DFT-LDA gives the (112̄0) surface of AlYO₃ [P3m1, #156] (8.3 Å thin film) an electron affinity of 2.20 eV. HSE06@PBE gives the (11-20) surface of wurtzite AlP [P63mc] (9.7 Å film) an electron affinity of 3.56 eV. PBE+D3(BJ) predicts that a 2D sheet of InGaS₂ [P3̄m1, #164] (number of layers: 1) (remark: doubtful) has an electron affinity of 4.55 eV. DFT (PBEsol) predicts that a 2D sheet of Sb₃Ga₃Se₆Te₂S (remark: doubtful) has an electron affinity of 4.42 eV.